Sb₄Te₃Se₃ (Cm) was studied in r2SCAN+rVV10, where its cell volume per atom equals 30.1 Å^3/atom.
The point defect In_Sn in HfSnO₃ (P2₁/c) was studied in r2SCAN+rVV10, against HSE06's band edges, where its dopant acceptor ionization energy E_A − E_V equals 0.76 eV and its deepest defect transition level, from the nearer of the VBM and CBM equals 0.76 eV.
Within a search for surface states (r2SCAN), RaAgAuGeS₄ (C2) is found to have a computed total in-gap energy width of surface states of 0.00 eV, a computed extent of occupied surface states into the band gap of 0.00 eV and a computed extent of unoccupied surface states into the band gap of 0.00 eV.
Sn₂TeSe (Pmc2₁) was studied in DFT-r2SCAN, where its cell volume per atom equals 31.2 Å^3/atom.
Ca₂YAgAsBr₅ (P3m1) was studied in r2SCAN+rVV10, where its magnetic moment per atom equals 0.00 Bohr magnetons per atom.
The (001) surface of As₄S₄ (C2/c) was studied in r2SCAN+rVV10, where its surface formation energy equals 0.17 J/m^2.
Within r2SCAN+rVV10, the (123̄0) surface of Rb₂Hf₃Te₇ (P6₃/m) (remark: perhaps lowered by a distortion) is found to have a surface formation energy of 0.45 J/m^2.
Within DFT-HSE06, Zn6PtO8 (Pnnm) is found to have a magnetic moment per atom of 0.00 Bohr magnetons per atom.
Within r2SCAN+rVV10, LiGdHg₁₀Se₄S₈ (P1) is found to have a cell volume per atom of 26.5 Å^3/atom.
Within DFT-PBEsol, the (-121) surface of Ga5Al3TiO14 (P1) is found to have a surface formation energy of 1.44 J/m^2.
WB₂ (Pmmn) was studied in DFT-r2SCAN, where its magnetic moment per atom equals 0.00 Bohr magnetons per atom.
TlCuMg17Cd5S24 (P1) was studied in an optimally tuned hybrid with spin-orbit coupling, where its computed band gap E_g equals 2.45 eV.
PbNdMgTaO₆ (R3) was studied in DFT-r2SCAN, where its mass per unit volume equals 8.46 g cm⁻³.
The (100) surface of Ca₈Hf₃GeO₁₆ (P2₁/m) was studied in DFT-r2SCAN, where its ionization energy equals 5.82 eV.
The (101̄1) surface of CaPbS₂ (R3̄m) was studied in r2SCAN+rVV10, where its surface formation energy equals 0.64 J/m^2.
Na₂Cu₁₇ (P4/nmm) was studied in r2SCAN+rVV10, where its heat of formation equals 0.04 eV/atom.
Within DFT-HSE06, CuNbF₈ (P1̄) is found to have a computed minimum direct band gap of 2.94 eV and a computed E_g^SOC of 2.92 eV.
Within DFT-r2SCAN, Sc₄Hf₃ZrFe₁₆ (Cmm2) is found to have a largest atom-resolved magnetic moment of 2.49 μB, a spontaneous magnetization of 0.93 T, a Fermi-level spin polarization magnitude of 5 % and a FM stabilisation energy against the most favourable competing order of 179 meV per magnetic atom.
Within DFT-HSE06, SiS (Cmcm) is found to have a computed band gap E_g of 0.75 eV.
Within DFT-r2SCAN, the (011) surface of Al₂Se₃ (Imm2) is found to have a surface formation energy of 0.52 J/m^2.
The (001) surface of Sr2Gd5Sb3Te4 (I4/mmm) was studied in DFT-r2SCAN, where its vacuum work function equals 2.19 eV.
Within r2SCAN+rVV10, the (010) surface of CdBe₄Te₅ (Imm2) is found to have a surface formation energy of 0.52 J/m^2.
Within r2SCAN+rVV10, against HSE06's band edges, the point defect Hᵢ in Ge₂TeI₂ (R3̄m) is found to have a donor ionization energy ΔE_D from the conduction band edge of 1.23 eV, an acceptor transition level relative to the valence band maximum of 0.41 eV, a deepest defect transition level, from the nearer of the VBM and CBM of 0.41 eV and a formation energy of H_i⁺ at the VBM of 1.22 eV.
Within DFT-r2SCAN, MgTi₄VC₄N₂ (P3̄m1) is found to have a mass per unit volume of 4.81 g cm⁻³, an E_compound − E_competing phases of 27 meV per atom and an electronic density of states at the Fermi level N(E_F) of 0.17 per eV per atom.